First-principles data

Hf3SnO8 (space group P2, No. 3) was studied in HSE06 with spin-orbit coupling where it matters, at 300 K, where its electron density-of-states effective mass (HSE06) equals 1.08 m0. Sb8S3 (space group R-3m, No. 166) was studied in r²SCAN+D4, where its bulk modulus B equals 35 GPa. Cu2CdSiS4 (space group Pmn21, No. 31) was studied in r2SCAN meta-GGA, where its mass density equals 4.30 g cm⁻³, its energy above the convex hull of competing phases equals -17 meV per atom and its cohesive energy equals 3.81 eV atom⁻¹. Experimentally, it has a density of 4.27 g/cm³ (orthorhombic, X-ray density). Within r2SCAN meta-GGA, the (0001) face of ScAl2B6 (space group P6/mmm, No. 191) is found to have a surface energy σ of 1.61 J/m².